{"compound": "zinc-blende GaP", "space_group": "F-43m", "system": "K on Ga's site", "method": "DD-RSH-CAM", "remark": "a further charge may be stable", "highest stable charge [e]": 0.00, "lowest stable charge [e]": -2}
{"compound": "reaction Mo((CH3)3CN)2(N(CH3)2)2* → Mo((CH3)3CN)2(CH3NCH2)(N(CH3)2)* + H* on Mo/Si-terminated tetragonal MoSi2(110)", "method": "r²SCAN+rVV10//rev-vdW-DF2", "remark": "the same calculation in rev-vdW-DF2 missed its lab check", "activation barrier from the adsorbed reactant [eV]": 0.42, "energy of the transition state relative to the gas-phase reactant [eV]": -2.89}
{"compound": "3C-SiC", "space_group": "F-43m", "system": "Au on Si's site, 3C polytype, charge -2, spin 1/2, about Cs symmetry, nucleus: Si with 4 C at 1.82 to 1.90 Å, 1.82 Å from the atom with the most spin", "method": "HSE06", "remark": "the isotropic part lacks core polarization", "isotropic ²⁹Si hyperfine coupling a [MHz]": 15.8, "axial ²⁹Si hyperfine coupling b (A∥ = a + 2b) [MHz]": 0.20}
{"compound": "HfSiO4", "space_group": "I41/amd", "system": "F on O's site next to N on O's site, charge 0, atom: N with 1 Si at 1.62 Å and 2 Hf at 2.08 to 2.13 Å, part of the defect", "method": "PBEsol ΔSCF on r²SCAN geometries", "remark": "such values missed their lab check", "core-level N 1s binding-energy shift (relative to N on O's site at charge -1) [eV]": 0.72}
{"compound": "Al₃Sc", "space_group": "Pm-3m", "system": "point defect Ca_Sc, chemical potentials bounded by the elemental phases or spontaneous vacancy formation, competing compounds not considered", "method": "optB86b-vdW on r²SCAN geometries", "remark": "not checked against measurements", "solution energy (Al-rich, Ca from bulk Ca) [eV]": -0.74, "solution energy (Sc-rich, Ca from bulk Ca) [eV]": 1.18}
{"compound": "clean silver (111) surface", "system": "ordered monolayer of the carboxylic acid C12H25NO2 (R-COOH → RCOO* + ½ H2, R = 11-aminoundecyl), 4.63 molecules/nm², 1 per cell", "method": "optB88-vdW on rev-vdW-DF2 geometries", "remark": "this kind of calculation missed its lab check; such changes were mostly too negative; noisy by about 0.05 eV", "change in work function on coating [eV]": -0.45}
{"compound": "indium interstitial in amorphous Ti₄₂Si₈N₅₀", "system": "optimized from starting points in the largest free-volume pockets, avg. over sites", "method": "RPBE on r²SCAN geometries", "remark": "the same calculation in r2SCAN missed its lab check; a learned potential made the glass; single hops understate the barrier to diffusion", "barrier of the easiest single hop [eV]": 2.15, "solution energy at the easiest hop's saddle (against bulk In) [eV]": 3.55}
{"compound": "polar orthorhombic (Pca21) HfO₂ with Gd on 12.5% of the cation sites and compensating vacancies on 3.12% of the O sites", "system": "Hf₂₈Gd₄O₆₂ SQS (one configuration), (111) film strained biaxially by 0%, collective polarization reversal with role reversal of polar and spacer layers", "method": "r²SCAN", "remark": "the same calculation in r2SCAN+rVV10 missed its lab check; real films switch at far lower fields", "intrinsic coercive field from the path's steepest slope (forward) [MV/cm]": 9.9, "intrinsic coercive field from the path's steepest slope (backward) [MV/cm]": 2.5}
{"compound": "a-InGaO (In:Ga = 2:1)", "system": "O atom (bonded to 2 In and 2 Ga; 3.65 Å from the defect) at an O vacancy (charge 0; the missing O was bonded to 2 In and 1 Ga; nearest metals Ga at 1.6 Å, In at 2.0 Å, In at 2.6 Å, In at 3.1 Å and In at 3.4 Å)", "method": "r²SCAN", "remark": "not checked against measurements; a learned potential made the glass; with the core hole its sign may differ", "initial-state O 1s binding-energy shift (relative to its element's mean in the defect-free film) [eV]": 0.25, "initial-state O 1s binding-energy shift (relative to the same atom without the defect) [eV]": -0.14}
{"compound": "an intermediate of the gas-phase protolysis RhF6 + CH3SH → Rh(CH3S)F5 + HF", "system": "quartet, whose only reacting bonds are the old Rh-F and the new H-F", "method": "ωB97X-D3(BJ)", "F-S Mayer bond order (longer additional bond between the two reactants)": 0.16, "total Hirshfeld charge on the first reactant's atoms [e]": -0.70, "net spin population on the first reactant's atoms": 1.29}
{"compound": "ScPtGa", "space_group": "Pnma", "system": "(100) top surface, current along [010], single crystal with fully diffuse surfaces", "method": "r²SCAN + a Boltzmann size-effect model", "remark": "not checked against measurements; its bulk resistivity comes from a calculation that missed its lab check", "square-wire resistivity at 295 K (5 nm wide) [μΩ cm]": 51.0, "square-wire resistivity at 295 K (10 nm wide) [μΩ cm]": 38.7, "square-wire resistivity at 295 K (20 nm wide) [μΩ cm]": 32.7}
{"compound": "amorphous form of Ga₂O₃", "system": "O atom (bonded to 3 Ga at 1.81 to 2.19 Å), quenched sample no. 6, free of defects", "method": "HSE06 on r²SCAN geometries", "remark": "such values missed their lab check; a learned potential made the glass", "quadrupole coupling C_Q of ¹⁷O [MHz]": 5.76}
{"compound": "clean nickel (111) surface", "system": "ordered monolayer of the alkyne C14H26 (R-C≡CH → RCC* + ½ H2, R = dodecyl), 3.85 molecules/nm², 1 per cell", "method": "optB88-vdW on rev-vdW-DF2 geometries", "remark": "this kind of calculation missed its lab check; such changes were mostly too negative; noisy by about 0.05 eV", "change in work function on coating [eV]": -1.37}
{"compound": "the reaction Ni(Me-amd)* → Ni* + Me-amd* on Si-terminated NiSi2(111) precovered with 5.2 Cl per nm²", "system": "1.15 nm² cell, Me-amd: N,N'-dimethylacetamidinate", "method": "harmonic transition-state theory on optB88-vdW//rev-vdW-DF2", "remark": "the same calculation in rev-vdW-DF2 missed its lab check on clean surfaces' barriers", "log10 of the forward rate constant in s⁻¹ (200 °C)": -3.0, "log10 of the forward rate constant in s⁻¹ (300 °C)": -0.2, "log10 of the forward rate constant in s⁻¹ (400 °C)": 1.7, "log10 of the backward rate constant in s⁻¹ (300 °C, per site at unit coverages)": -0.7}
{"compound": "gaseous Me2SO", "system": "name: dimethyl sulfoxide", "method": "binary-encounter-Bethe (BEB) theory on G0W0 levels//ωB97X-D3(BJ)", "remark": "not checked against measurements", "electron energy at the peak of the ionization cross section [eV]": 77}
{"compound": "InGaZnO₄", "space_group": "P2/m", "system": "Al_Zn-Li_Zn pair, Ga and Zn ordered in rows, charge +1, spin 1/2, about C1 symmetry, nucleus: In with 6 O at 2.15 to 2.26 Å, 3.12 Å from the atom with the most spin", "method": "r²SCAN on HSE06 geometries", "quadrupole coupling eQVzz/h of ¹¹⁵In [MHz]": 197, "net spin on the atom (in its Voronoi cell) [electrons]": -0.003}
{"compound": "GaN", "system": "Ca_Ga-Hᵢ pair, charge +1, spin 1/2, about C1 symmetry, nucleus: N with 4 Ga at 1.92 to 1.96 Å, 2.92 Å from the atom with the most spin", "method": "HSE06", "net p spin on the atom (in its PAW sphere) [electrons]": 0.049}
{"compound": "Ge", "system": "point defect Co_Ge, at the measured lattice, charge -1, spin 1, about C3v symmetry, nucleus: Ge with 1 Co at 2.39 Å and 3 Ge at 2.44 to 2.46 Å, 2.39 Å from the atom with the most spin", "method": "r²SCAN on HSE06 geometries", "remark": "sensitive to the k-mesh", "net spin on the atom (in its Voronoi cell) [electrons]": -0.083}
{"compound": "amorphous In-Ga-Zn oxide (In:Ga:Zn = 1:1:4)", "system": "12 Ga atoms, defect-free, quenched sample 5", "method": "r²SCAN", "remark": "not checked against measurements; a learned potential made the glass", "standard deviation over atoms of the initial-state Ga 1s shift [eV]": 0.18, "lowest initial-state Ga 1s binding-energy shift (relative to their mean) [eV]": -0.32, "highest initial-state Ga 1s binding-energy shift (relative to their mean) [eV]": 0.27}
{"compound": "HfZrO4", "space_group": "Pc", "system": "Al on Hf's site next to Si on Hf's site, polar orthorhombic phase, Hf and Zr in alternate (001) planes, charge -1, atom: Al with 6 O at 1.88 to 2.01 Å, part of the defect", "method": "r²SCAN", "Bader charge of Al (ground state) [e]": 2.52}
{"compound": "amorphous indium gallium zinc oxide with an atomic ratio of In:Ga:Zn = 1:3:6", "system": "O atom (bonded to 1 Ga and 2 Zn; 3.12 Å from the defect) at an O vacancy with one H 2.9 Å away (charge -1; as H on metal; the missing O was bonded to 1 Ga and 3 Zn; the metals nearest to the vacant site are Zn at 1.7 Å, Ga at 1.7 Å, Zn at 1.7 Å, Zn at 2.6 Å and Zn at 2.9 Å)", "method": "r²SCAN", "remark": "not checked against measurements; a learned potential made the glass; metals trap two of the electrons, and in HSE06 such forms are almost never as stable as charge +1; without the cell's charged background, about 0.2 eV higher per unit of positive charge; with the core hole its sign may differ", "initial-state O 1s binding-energy shift (relative to its element's mean in the defect-free film) [eV]": -0.02, "initial-state O 1s binding-energy shift (relative to the same atom without the defect) [eV]": -0.04}
{"compound": "HfO₂(-111) (monoclinic, clean surface)", "system": "surface Hf atom (bonded to 6 O, and to Cl of the adsorbate; 1.3 Å below the adsorbate-free surface's top heavy atom; one of 4 alike) beside the adsorbed product of the step ZrCl4 → ZrCl3* + Cl*, adsorption density 0.76 nm⁻²", "method": "PBEsol ΔSCF on r²SCAN+rVV10 geometries", "remark": "its lab check passed, but had no case like this; its calibration, in a metal, may not carry over; the product may have lower forms; less sure for a transition metal in a compound", "core-level Hf 4f7/2 binding energy (from the vacuum level of the adsorbate-free surface, calibrated to one measured line) [eV]": 21.39}
{"compound": "amorphous In-Zn oxide (In:Zn = 1:2)", "system": "Zn atom (bonded to 4 O; 2.37 Å from the defect) at interstitial H (charge -1; as a hydroxyl; nearest metals Zn at 2.4 Å, In at 2.5 Å, Zn at 2.6 Å, In at 2.7 Å and Zn at 2.7 Å)", "method": "HSE06 on r²SCAN geometries", "remark": "such values missed their lab check; a learned potential made the glass; it may ionize in a larger cell; metals trap two of the electrons, and in HSE06 such forms are almost never as stable as charge +1", "quadrupole coupling C_Q of ⁶⁷Zn [MHz]": -12.4}
{"compound": "silicon–oxygen bond rupture by the combined action of HF and H₃PO₄ in water for the Si(OSiH₃)(CH₃)₂–OSiH₃ cluster representing a low-k organosilicate", "system": "1 M pre-complexed etchant, +3 explicit H2O, associative route", "method": "ωB97M-V/SMD//B3LYP-D4", "remark": "this method missed its lab check", "Gibbs energy barrier at 25 °C (largest rise from the reactants or any minimum reached first) [kJ/mol]": 83.8, "log10 of the Eyring rate per bond in s⁻¹ (25 °C, 1 mol/L of preassociated etchant)": -1.9}